| formula | space group | case | theory | remark | result |
|---|---|---|---|---|---|
| noncrystalline HfO2 having OH at an areal density of 6.7 per nm², plus the surface species produced by Ru(dmbd)(CO)3 → Ru(dmbd)(CO)2* + CO | - | reaction Ru(dmbd)(CO)2* + H2 → RuH(CO)2(dmbd·H)* (and then RuC8H12O2 leaves to the gas), A = 1.19 nm², P = 10 Pa | transition-state theory on ωB97M-V//r²SCAN+rVV10 | not checked against measurements; an upper limit; one patch of a glass that a learned potential made; the precursor's own reaction is doubtful; the saddle may be that of another motion | log10 of the site-normalised net rate (s⁻¹) at 150 °C, parallel reactions not considered -6.4; log10 of the site-normalised net rate (s⁻¹) at 250 °C, parallel reactions not considered -4.1; log10 of the site-normalised net rate (s⁻¹) at 350 °C, parallel reactions not considered -2.5; log10 of the site-normalised net rate (s⁻¹) at 450 °C, parallel reactions not considered -1.4 |
| one N atom replacing one O atom in amorphous In-Zn oxide (In:Zn atomic ratio 1:2) | - | relative to half a molecule each of N2 and O2, electron chemical potential at the CBM, O site with original nearest neighbours Zn at 1.95, 2.03 Å and In at 2.12, 2.51 Å | HSE06 (relaxed in HSE06) | a learned potential made the glass; not checked against measurements, and a related check on crystals missed; one site in one model; includes a lasting rearrangement of the glass | formation energy at charge +1 5.24 eV |
| an isolated pair of neutral Y and Te atoms | - | lowest electronic state found, relative to the separate atoms | scalar-relativistic MP2 | not checked against measurements | interaction energy at a separation of 1.6 Å 25.81 eV; interaction energy at a separation of 1.8 Å 10.32 eV; interaction energy at a separation of 2 Å 2.015 eV; interaction energy at a separation of 2.2 Å -1.994 eV; interaction energy at a separation of 2.4 Å -3.675 eV |
| reaction TiBr4* + Si* → TiBr3* + SiBr* on Si-terminated TiSi(210) (axes b < c < a) | - | - | harmonic transition-state theory on optB88-vdW//rev-vdW-DF2 | the same calculation in rev-vdW-DF2 missed its lab check on barriers | base-10 logarithm of the per-site forward rate constant in s⁻¹ at 200 °C and unit coverages 6.3; base-10 logarithm of the per-site forward rate constant in s⁻¹ at 300 °C and unit coverages 7.3; base-10 logarithm of the per-site forward rate constant in s⁻¹ at 400 °C and unit coverages 8.0; log10 of the site-normalized backward rate constant in s⁻¹ at unit coverages, 300 °C 6.6 |
| tetragonal (P42/nmc) Hf0.5Zr0.5O2 with La on 6.25% of the cation sites, Ce on 3.12% of the cation sites and compensating vacancies on 1.56% of the O sites | - | stress-free, one quasi-random Zr15Hf14La2CeO63 cell | hybrid DFT (HSE06) | not checked against measurements | theoretical E_gap (counting any defect levels) 4.0 eV |
| tetragonal Al2Zn2Ca | I4/mmm, tetragonal | - | DFT (r2SCAN) | not checked against measurements | area fraction of open FS sheets 82 %; relative Fermi surface area of closed hole-like pockets 17 % |
| cubic Co | Fm-3m, cubic | interstitial N diffusion, FM, p(N2) = 1 bar, dilute-solution approximation, compound formation neglected | RPBE + harmonic transition-state theory | this method missed its lab check on diffusivities | log10 permeability in atoms/(m·s) at 100 °C -11.1; log10 permeability in atoms/(m·s) at 400 °C 1.9; log10 permeability in atoms/(m·s) at 800 °C 8.1 |
| cyclo[C(CH3)CHC(CH3)OSiO](ads) on Rh(111) | - | - | rev-vdW-DF2 | - | net charge of the adsorbed species by Bader analysis 0.92 e; change in work function due to adsorption of one adsorbate per 1.01 nm² -1.63 eV; highest harmonic vibrational frequency of the adsorbate 3126 1/cm |
| unsupported (001) nanosheet comprising 3 cationic layers of orthorhombic Pca21-ZrO2 | - | polar axis [001], adsorbed species: OH⁻ (positive face) and H⁺ (negative face), 1 each per 27 Å² | r²SCAN on r²SCAN+rVV10 geometries | not checked against measurements; rough, as the bare film leaves this phase | ΔE per surface charge pair added by H2O uptake, vs. the bare slab (negative if favorable) -0.651 eV |
| amorphous In-Zn mixed oxide with a molar In-to-Zn ratio of 1:1 | - | Zn atom (with a share of the trapped electrons; neighbours O at 1.97, 2.03 and 2.11 Å; nearest metal In at 2.73 Å; 2.41 Å from the defect) at interstitial H (charge -1; as a hydroxyl; nearest metals Zn at 2.4 Å, Zn at 2.5 Å, In at 2.5 Å, In at 2.6 Å and In at 2.7 Å) | LAK on r²SCAN geometries | such values missed their lab check; a learned potential made the glass; it may ionize in a larger cell; metals trap two of the electrons, and in HSE06 such forms are almost never as stable as charge +1; includes a lasting rearrangement of the glass | ⁶⁷Zn NQCC (C_Q) 11.1 MHz; quadrupole asymmetry parameter η 0.67 |
| bilayer of a-La2O3 on top of a-HfO2 | - | O atom (bonded to 4 La at 2.33 to 2.57 Å; 5.7 Å into the amorphous La2O3 from the interface) in a stack | HSE06 ΔSCF | atoms' shifts narrowly missed their lab check; one small model of the interface | O 1s core-level shift with respect to the mean binding energy in the a-La2O3 interior -0.06 eV |
| HfO2/GaAs(110) stack | - | O atom (bonded to 3 Hf at 2.03 to 2.15 Å; 4.9 Å into the amorphous HfO2 from the interface) in a stack | r²SCAN ΔSCF on HSE06 geometries | atoms' shifts narrowly missed their lab check; one small model of the interface | O 1s core-level shift with respect to the mean binding energy in the a-HfO2 interior -0.34 eV |
| otherwise H-covered Ge(110) | - | gain peak (mostly the Ge-H stretch of GeH bonded to three Ge) in the infrared difference spectrum (after less before, reacting groups only, field normal to the surface, 20 cm-1 line width) of the step SiH2Cl2(g) → SiHCl2* + H* (at two bonded surface atoms (bare Ge and bare Ge)), 1.4 nm² cell | r²SCAN+rVV10 | not checked against measurements; this method's intensities are noisy on Si and Ge, and weak ones by twofold or more; the product may have lower forms | IR intensity gain per cell, expressed as a single line of equal peak height 18 km/mol |
| gaseous CH3N(CH3)CH2CHNCH3 | - | 10 Pa in 100 Pa N2 | unimolecular rate theory on ωB97M(2)//PBE0-D3(BJ) | the same calculation in ωB97M-V missed its lab check on main-group rates; faster routes may be missing | upper bound on the total one-step unimolecular decomposition rate constant, as log10(k/s⁻¹), at 100 °C -20.4; upper bound on the total one-step unimolecular decomposition rate constant, as log10(k/s⁻¹), at 200 °C -11.9; upper bound on the total one-step unimolecular decomposition rate constant, as log10(k/s⁻¹), at 300 °C -6.3; upper bound on the total one-step unimolecular decomposition rate constant, as log10(k/s⁻¹), at 400 °C -2.4; temperature at which the upper bound on the total single-step unimolecular decomposition rate constant reaches 0.01 s⁻¹ 410 °C |
| Cu | Fm-3m | Si-F pair (Si on Cu's site and F on Cu's site), 108-site supercell | PBEsol on rescaled r²SCAN geometries | not checked against measurements; only an order of magnitude, with no vibrational entropy | common logarithm of the equilibrium pair formation constant at 100 °C (pairs over the product of unbound solutes, each normalised per host atom, at infinite dilution) 1.2; common logarithm of the equilibrium pair formation constant at 400 °C (pairs over the product of unbound solutes, each normalised per host atom, at infinite dilution) 0.6 |
| bixbyite In2O3 | - | interstitial Ga diffusion, path: the lowest for long-range travel, charge +3 | DFT (PBEsol) | a rival form or path lies close; not checked against measurements | pressure derivative of the migration barrier, dE_m/dP -3.7 Å³; dE_m/dε for in-plane biaxial strain, (001) plane (ε > 0 in tension, min. over orientations) -31 meV/%; strain derivative of the migration barrier for biaxial strain in the (001) plane (tensile positive), maximum over orientations 87 meV/%; (∂Em/∂ε)_min over orientations, uniaxial stress along [110], tension positive -51 meV/%; maximum strain derivative of the migration barrier over orientations, uniaxial stress along [110] (tensile strain positive) 100 meV/% |